intermetallic NbRu6In5 (Cmmm) by DFT-r2SCAN → density of states at the Fermi level 0.62 per eV per atom
cerium molybdenum nitride (CeMoN3) (Pnma) by DFT-r2SCAN → density of states at the Fermi level 0.51 per eV per atom
zinc indium antimonide (ZnInSb2) (I-42d) by r2SCAN+rVV10 → density of states at the Fermi level 0.55 per eV per atom
intermetallic Li4Sr2PbSn (Pmm2) by DFT-r2SCAN → density of states at the Fermi level 0.084 per eV per atom
tantalum ruthenium nitride (Ta3RuN) (Cmcm) by DFT-r2SCAN → density of states at the Fermi level 0.57 per eV per atom
K4LiPu3O8 (C2/m) by r2SCAN+U → density of states at the Fermi level 0.21 per eV per atom
molybdenum cobalt phosphide (MoCoP2) (P6_3/mmc) by DFT-r2SCAN → density of states at the Fermi level 0.45 per eV per atom
intermetallic PdCu2Au3In3 (P-62m) by DFT-r2SCAN → density of states at the Fermi level 0.36 per eV per atom
manganese tin selenide (Mn3Sn2Se2) (R-3m) by DFT-r2SCAN → density of states at the Fermi level 0.43 per eV per atom
barium palladium arsenide (BaPd3As) (P4/nmm) by DFT-r2SCAN → density of states at the Fermi level 0.53 per eV per atom
intermetallic La2AuGaAl6 (P4mm) by DFT-r2SCAN → density of states at the Fermi level 0.25 per eV per atom
Mg6Sb2N (Fm-3m) by DFT-r2SCAN → density of states at the Fermi level 0.50 per eV per atom
Ca3PdAu (P21/c) by DFT-r2SCAN → density of states at the Fermi level 0.54 per eV per atom
intermetallic CrPd3 (I4/mmm) by DFT-r2SCAN → density of states at the Fermi level 1.27 per eV per atom
calcium lanthanum yttrium telluride (CaLa4Y3Te8) (R-3m) by r2SCAN+rVV10 → density of states at the Fermi level 0.57 per eV per atom
intermetallic SrIrAl2 (R-3m) by DFT-r2SCAN → density of states at the Fermi level 0.32 per eV per atom
intermetallic Ag3Zn4Al4 (P-1) by DFT-r2SCAN → density of states at the Fermi level 0.29 per eV per atom
intermetallic Sc2CrGa3 (P6_3/mmc) by DFT-r2SCAN → density of states at the Fermi level 0.24 per eV per atom
intermetallic ScMn6Ga6 (Imm2) by DFT-r2SCAN → density of states at the Fermi level 0.46 per eV per atom
palladium silver telluride (Pd3AgTe) (P2_1/m) by DFT-r2SCAN → density of states at the Fermi level 0.35 per eV per atom
barium copper magnesium telluride (BaCuMgTe3) (Cmcm) by r2SCAN+rVV10 → density of states at the Fermi level 0.50 per eV per atom
intermetallic Sc4Mg3Sn (R-3m) by DFT-r2SCAN → density of states at the Fermi level 0.68 per eV per atom
intermetallic NpRh3Zn2 (P-3m1) by DFT-r2SCAN → density of states at the Fermi level 0.48 per eV per atom
intermetallic CaAgBi2 (P4/mmm) by r2SCAN+rVV10 → density of states at the Fermi level 0.39 per eV per atom
La2Zn12Al5 (R-3m) by DFT-r2SCAN → density of states at the Fermi level 0.32 per eV per atom
intermetallic Y3ZrPd12 (P4/mmm) by DFT-r2SCAN → density of states at the Fermi level 0.25 per eV per atom
Ca3Ta3WN8 (R-3m) by DFT-r2SCAN → density of states at the Fermi level 0.39 per eV per atom
intermetallic NiPd6Pt (P4/mmm) by DFT-r2SCAN → density of states at the Fermi level 1.21 per eV per atom
calcium titanium sulfide (CaTi8S16) (P-3m1) by r2SCAN+rVV10 → density of states at the Fermi level 0.43 per eV per atom
intermetallic AgAuBi (P4/nmm) by DFT-r2SCAN → density of states at the Fermi level 0.39 per eV per atom
Ba2SbAs2 (P4/mbm) by r2SCAN+rVV10 → density of states at the Fermi level 0.56 per eV per atom
intermetallic LaMg11Pt (C2/m) by DFT-r2SCAN → density of states at the Fermi level 0.49 per eV per atom